Computed values

Calculations on WPt₆Ga in #123 with DFT-PBEsol (remark: without LO-TO splitting) yield a highest Γ-point phonon frequency of 187 cm^-1.

Calculations on CsRb₂ReO₄ in #82 with DFT-PBEsol yield a B_0 of 29 GPa.

With DFT-PBEsol, we obtain for RuCo₆Ni₂ in #71 (remark: doubtful: two programs disagree under PBEsol) a volume per atom of 10.8 Å3/atom.

Calculations on BaSc₂FeO₆ in #148 with DFT (r2SCAN) yield a largest local spin magnetic moment μ_spin of 1.865 μ_B.

Calculations on RhAl₅ in #164 with DFT (r2SCAN) yield a theoretical bandgap of 0.00 eV.

With DFT (r2SCAN), we obtain for Sc4GaC2Pb in P-6m2 an average DOS within approximately ±0.2 eV of the Fermi level of 0.203 states/eV per atom, a VRH shear modulus G of 66.90 GPa, a modulus of elasticity (Hill average) of 162.6 GPa, a single-crystal elastic constant C11 of 201.5 GPa, a single-crystal elastic constant C12 of 60.44 GPa and a single-crystal elastic constant C13 of 32.22 GPa.

Calculations on CuHg₂GaS₄ in #40 with DFT (r2SCAN) yield a D_calc of 6.249 g/cc, an average nearest-neighbour interatomic distance of 2.356 Å, a length of lattice vector a of 7.939 Å, a unit-cell edge length b of 8.058 Å and a cell length c of 11.01 Å.

Calculations on CsGeBiI₆ in #149 with hybrid DFT (HSE06) yield an enthalpy of formation of -0.80 eV/atom.